First-principles data

Q: What does hybrid DFT (HSE06) give for a (1 0 0) slab of tetragonal Fe4Pd4Ni (I4/mmm) (8.0-Å-thick slab) (remark: doubtful: the cells may be in different spin or electronic states, so their differences needn't come from the stated change)?
A: The net magnetization is 1.7 μB per atom.

Q: What does DFT (PBEsol) give for a (11-20) slab of hexagonal MnFe (P-6m2) (8.5-Å-thick slab) (remark: doubtful)?
A: The net magnetization is 0.6 μB per atom.

Q: What does DFT (LDA) give for a (1 0 0) slab of tetragonal MgMnGe (P4/nmm) (9.6-Å-thick slab)?
A: The net magnetization is 0.7 μB per atom.

Q: What does DFT (r2SCAN) give for trigonal Ta2VO6 (P-31m)?
A: The net magnetization is 0.3 μB per atom.

Q: What does DFT (LDA) give for tetragonal MnIr2Co (I-4m2)?
A: The net magnetization is 0.6 μB per atom.

Task: estimate the DFT (r2SCAN) result for orthorhombic MgV2O5 (Cmcm).
Answer: net magnetization 0.2 μB per atom

Q: What does DFT (PBEsol) give for a (0001) slab of hexagonal CrIr3 (P63/mmc) (4.3-Å-thick slab)?
A: The net magnetization is 0.0 μB per atom.

Q: What does PBEsol+SOC give for cubic YFeF6 (Fm-3m)?
A: The net magnetization is 0.6 μB per atom.

Task: estimate the DFT (LDA) result for the (110) surface of GdP (Fm-3m) (10.0 Å film).
Answer: net magnetization 3.5 μB per atom

Task: estimate the HSEsol result for a (0 0 1) slab of cotunnite-type MnF2 (Pnma) (13.7-Å-thick slab) (remark: not the ground state).
Answer: net magnetization 1.7 μB per atom

Q: What does hybrid DFT (HSE06) give for cubic TiMnIrZn (F-43m)?
A: The net magnetization is 1.0 μB per atom.

Q: What does rVV10 give for a two-dimensional (2D) nanosheet of monoclinic CaMnCl6 (C2) (2-layer)?
A: The net magnetization is 0.4 μB per atom.